Simulation summary

tetragonal strontium nickel rhenium oxide (Sr₂NiReO₆) [I4/m, #87], (101) surface plane, terminated by a half-occupied layer of Ni, with O beneath / r²SCAN / tensile surface stress τ averaged over in-plane directions: -1.5 N/m
orthorhombic intermetallic YNiAl₄ [Cmcm, #63], (010) surface plane, terminated by a half-occupied layer of Al, with Al beneath / r²SCAN / tensile surface stress τ averaged over in-plane directions: 0.4 N/m